{"formula": "InSb (F-43m) with Ge on 6.25% of the In sites (9.0×10²⁰ cm⁻³)", "case": "periodic array of neutral dopants, at the undoped r2SCAN+rVV10 lattice, no spin-orbit coupling", "xc": "r2SCAN", "remark": "not checked against measurements; the sampled k-points may miss some valleys", "Fermi level above the conduction band edge (undoped host with as many electrons in jellium) [eV]": 1.076}